Simulation summary

With SevenNet-0 (machine-learned potential), we obtain for Ti3Mo2Si2C7 (R3m) (biaxial ε_∥ = -1.5%, (0001) plane) (remark: without LO-TO splitting) a highest optical phonon frequency at Γ of 794 cm⁻¹.
With DFT (r2SCAN), we obtain for CsZn2BO3Cl2 (R32) a hole eff. mass (directional harmonic avg.) of 2.005 m₀.
Calculations on ordered InAl0.5Ga0.5O3 (Cm) with DFT (LDA) yield a conduction-band effective mass of 0.26 m₀.
Calculations on Cu2SiS3 (Cmc2_1) (+2% axial strain in the [100] direction) with hybrid DFT (HSE06) yield a calculated VBM–CBM gap of 2.5 eV. Measurements on unstrained Cu2SiS3 (phase not stated) find a band gap of 2.56 eV.
Calculations on MgZnPoTe (Cc) with DFT (PBEsol) yield a calculated direct band gap of 1.026 eV.
Calculations on Ge3Si2C (P3m1) (biaxial ε_∥ = -0.5%, (10-10) plane) with SevenNet-0 (machine-learned potential) yield a mean atomic volume of 18 Å³ per atom.
Calculations on InAl5As3Bi3 (P3m1) with PET-OMAD-S (machine-learned potential) yield a formation energy of -0.1 eV atom⁻¹.
Calculations on MgIn2S4 (I-42m) with DFT (PBEsol) yield a lowest ω_opt(Γ) (< 0 if imaginary) of 74.88 cm⁻¹, a mean electronic dielectric constant ε_∞ of 5.633, a direction-averaged n(0) of 2.373 and a signed birefringence (n_ε − n_ω) of -0.082.
Calculations on TiPd2 (I4/mmm) (-3% uniaxial strain along [001]) with AM05 yield a lowest ω_opt(Γ) (< 0 if imaginary) of 148.8 cm⁻¹.
Calculations on BaSr2O3 (Immm) with HSE06+BSE yield a binding energy E_b of the lowest-energy direct exciton of 0.555 eV and a 589 nm refractive index with excitonic contributions included of 1.992.
Calculations on Ga2S2Se (Cc) (-2% biaxial strain in the (001) plane) with hybrid DFT (HSE06) yield a longest Ga–neighbour distance in the first coordination sphere of 2.442 angstrom and an out-of-plane strain normal to (001) of 0.735 %.
Calculations on MoSi2-type Cr2Al (biaxial ε_∥ = +0.8%, (110) plane) with DFT (r2SCAN) yield a mean atomic volume of 12 Å³ per atom.
With DFT (r2SCAN), we obtain for Cu3Sb (I4/mmm) an electronic DOS in a window of about ±0.2 eV centered on the Fermi energy of 0.350 states/eV per atom, an average v_F of 8.898 10⁵ m/s, an isotropically averaged Drude plasma energy of 7.745 eV, a ħω_p,ab of 7.742 eV, a Drude plasma frequency for light polarized along c of 7.751 eV and a ρ_0λ averaged over transport directions of 8.170 10⁻¹⁶ Ω m².
Calculations on ZrNbRu (I4mm) with DFT (r2SCAN) yield a lowest ω_opt(Γ) (< 0 if imaginary) of 151.3 cm⁻¹.
With DFT (PBEsol), we obtain for ordered Ta0.75Nb0.25Cr2 (P-4m2) a lowest ω_opt(Γ) (< 0 if imaginary) of 110.1 cm⁻¹.
With PET-OMat-S (machine-learned potential), we obtain for W2C (I4/mcm) (remark: without LO-TO splitting) a highest optical phonon frequency at Γ of 610 cm⁻¹.
With PET-OMAD-S (machine-learned potential), we obtain for La2Pd2GaAs (P-6m2) (remark: without LO-TO splitting) a highest optical phonon frequency at Γ of 200 cm⁻¹.
With hybrid DFT (HSE06), we obtain for ordered Ta0.375Nb0.625 (P4/mmm) a calculated VBM–CBM gap of 0.0 eV.
Calculations on GaPSe3Te (P1) with HLE17 yield a calculated VBM–CBM gap of 1.2 eV.
Calculations on ordered BeZnTe0.5Se1.5 (C2) with SCAN (remark: doubtful: it includes the strain energy of another functional's geometry) yield a formation energy of -0.7 eV atom⁻¹.
Calculations on Nb2VMn3 (P4/mmm) with r2SCAN+rVV10 yield a mean atomic volume of 13 Å³ per atom.
With vdW-DF-cx, we obtain for Cs2ThBr5I (I4mm) (remark: doubtful: it includes the strain energy of another functional's geometry) a formation energy of -2.0 eV atom⁻¹.
With AFQMC, we obtain for Sr2AlAsO6 (Fm-3m) a cohesive energy of 5.391 eV atom⁻¹.
Calculations on ordered NaBeAs0.75P0.25 (Imm2) with PET-MAD-S 1.6+D3(BJ) (machine-learned potential) yield a formation energy of -0.5 eV atom⁻¹.
Calculations on TiAlTa2C4 (P2/m) with DFT (PBEsol) yield a Debye temperature (elastic) of 675.8 K.
Calculations on ScCoNi2B2 (Cccm) with vdW-DF-cx (remark: doubtful: the cell and its end members may not have kept one structure) yield an enthalpy of mixing ΔH_mix from the P6/mmm end members ScCo3B2 and ScNi3B2 of -18.47 meV atom⁻¹.
With hybrid DFT (HSE06), we obtain for CsKPdGe2 (P-6m2) a length of lattice vector a of 6.020 angstrom, a lattice parameter c of 6.933 angstrom, a density of 3.233 g cm⁻³, an average nearest-neighbor distance of 2.775 angstrom, a distance from cesium to the closest atom in its first coordination shell of 3.475 angstrom and a longest Cs–neighbour distance in the first coordination sphere of 3.475 angstrom.
Calculations on 1T-NbS2 with PBEsol+DMFT yield a calculated VBM–CBM gap of 0.0 eV. Experimentally, NbS2 (phase not stated) has a band gap of 0 eV (a metal, no gap).
Calculations on MgCN2 (R-3m) (biaxial ε_∥ = -1%, (0001) plane) with DFT (r2SCAN) yield a lowest ω_opt(Γ) (< 0 if imaginary) of 265.6 cm⁻¹, a mean electronic dielectric constant ε_∞ of 3.220, a direction-averaged n(0) of 1.794 and a signed birefringence (n_ε − n_ω) of 0.507.
With AM05, we obtain for InSn (P4/mmm) an electronic DOS in a window of about ±0.2 eV centered on the Fermi energy of 0.497 states/eV per atom and an average v_F of 11.83 10⁵ m/s.
With vdW-DF2, we obtain for Li2AgSn (F-43m) (remark: without LO-TO splitting) a highest optical phonon frequency at Γ of 268 cm⁻¹.
With PET-OMat-S (machine-learned potential), we obtain for Li2CrOCl5 (Cm) (remark: without LO-TO splitting) a highest optical phonon frequency at Γ of 945 cm⁻¹.